First-principles data

formula	symmetry	system	method	remark	result
alpha-Al2O3	R-3c	Bi on Al's site, charge +1, spin 1/2, about C3 symmetry, nucleus: Al with 6 O at 1.84 to 2.01 Å, 2.93 Å from the atom with the most spin	HSE06	-	quadrupole coupling constant C<sub>Q</sub>(²⁷Al) 3.99 MHz; EFG asymmetry parameter η 0.00; net spin within the atom's Voronoi cell -0.001 electrons; spin-up minus spin-down p occupation in the atom's PAW sphere -0.001 electrons
2H-AlN	-	Zr–O defect pair (Zr<sub>Al</sub>–O<sub>N</sub>), charge 0, spin 1, about Cs symmetry, nucleus: Al with 4 N at 1.85 to 1.90 Å, 3.33 Å from the atom with the most spin	HSE06	the ground state is unsure	quadrupole coupling constant C<sub>Q</sub>(²⁷Al) -3.21 MHz; EFG asymmetry parameter η 0.21; net spin within the atom's Voronoi cell 0.011 electrons; local s-channel spin population (PAW-sphere projection) 0.001 electrons; spin-up minus spin-down p occupation in the atom's PAW sphere 0.003 electrons; atomic d spin population ρ<sub>d</sub> (PAW sphere) 0.002 electrons